Computed values

monoclinic InHOS [P21/m]; r²SCAN; mean S NN distance: 2.257 Å